First-principles data

Task: estimate the rev-vdW-DF2 result for an ordered monolayer of the alcohol C4H10O (R-OH → RO* + ½ H2, R = butyl) on bare Co(0001) surface (coverage 3.81 molecules nm⁻², 1 per surface cell) (remark: not checked against measurements; uncertain by about 0.2 μB).
Answer: adsorbate-induced shift in the spin moment of the FM slab 0.1 μB per molecule